DFT results

## NaEuO2 (C2/c)
DFT-HSE06 results
theoretical energy band gap: 3.12 eV

## Sn3Rh4As (Pm, no. 6)
DFT-r2SCAN results
theoretical energy band gap: 0.00 eV

## BeZn2MgO4 (I-42m, no. 121)
DFT-HSE06 results
theoretical energy band gap: 3.99 eV

## As5Te7I (Cm, no. 8)
DFT-HSE06 results
theoretical energy band gap: 0.60 eV

## BaCaNb4O12 (P4/mmm)
DFT-r2SCAN results
theoretical energy band gap: 1.90 eV

## ULa2Ba3P6 (C2/m, no. 12)
DFT-HSE06 results
theoretical energy band gap: 1.07 eV

## LiBi2Cl7 (P-1)
DFT-HSE06 results
theoretical energy band gap: 4.13 eV

## Al2Ba (Imma, no. 74)
DFT-r2SCAN results
theoretical energy band gap: 0.00 eV

## Zn11MnHf (C2/m, no. 12)
DFT-r2SCAN results
theoretical energy band gap: 0.00 eV

## Ra2TeS (R-3m, no. 166)
DFT-HSE06 results
theoretical energy band gap: 2.59 eV

## Ca2SrSbO6 (P1, no. 1)
DFT-HSE06 results
theoretical energy band gap: 1.98 eV

## Li2NbCl6 (Pnnm)
DFT-HSE06 results
theoretical energy band gap: 1.72 eV

## C8HCsN4O2 (P-1, no. 2)
DFT-HSE06 results
theoretical energy band gap: 2.43 eV

## AgPd2LiH2 (Cmmm, no. 65)
DFT-r2SCAN results
theoretical energy band gap: 0.00 eV

## LaAgO3 (Pbcm)
DFT-HSE06 results
theoretical energy band gap: 2.74 eV

## Sr4Cu6F19 (I23)
DFT-HSE06 results
theoretical energy band gap: 0.00 eV

## Ti2CrSe6 (C2/m, no. 12)
r2SCAN+rVV10 results
theoretical energy band gap: 0.00 eV

## ZnSrTl2F6 (C2/m, no. 12)
DFT-HSE06 results
theoretical energy band gap: 5.28 eV

## MnBiSr2Se5 (Cmc21, no. 36)
r2SCAN+rVV10 results
theoretical energy band gap: 0.00 eV

## C20H12Cl2HgN2 (P2/c, no. 13)
r2SCAN+rVV10 results
theoretical energy band gap: 2.25 eV

## NpMgBa2S5 (Cmc21, no. 36)
DFT-HSE06 results
theoretical energy band gap: 2.58 eV

## InPbTlCl6 (P312, no. 149)
DFT-HSE06 results
theoretical energy band gap: 4.00 eV

## Rh5GdSi3 (P63/m, no. 176)
DFT-r2SCAN results
theoretical energy band gap: 0.00 eV

## Tl2LiCsSe2 (Pmc21, no. 26)
r2SCAN+rVV10 results
theoretical energy band gap: 1.70 eV